First-principles data

RPBE-D3//r²SCAN+rVV10 run on TiCp(OMe)3 adsorbed on α-cristobalite SiO2(101) with 4.9 single silanols per nm², coverage 0.61 per nm², intact (remark: the same calculation in r2SCAN+rVV10 missed its lab check) finished: adsorption energy (negative if bound) = -1.12 eV